Computed values

Calculations on Cs2RbInCl6 in R-3 with r2SCAN+rVV10 yield a ρ of 3.35 g/cm3, an energy above the convex hull of competing phases of 20 meV/atom and a cohesive energy of 3.33 eV/atom.
Calculations on Mg2TiO4 in P4122 with r²SCAN yield a ρ of 3.55 g/cm3, an energy above the convex hull of competing phases of 5 meV/atom and a cohesive energy of 5.94 eV/atom. Experiment gives it a density of 3.52 g/cm³ (tetragonal).
Calculations on dichlorine tetroxide in P21/m with r2SCAN+D4 yield a ρ of 2.12 g/cm3 and an energy above the convex hull of competing phases of 246 meV/atom.
With r2SCAN+rVV10, we obtain for Rb2CuAuBr6 in I4/mmm a ρ of 5.01 g/cm3, an energy above the convex hull of competing phases of -5 meV/atom and a cohesive energy of 2.87 eV/atom.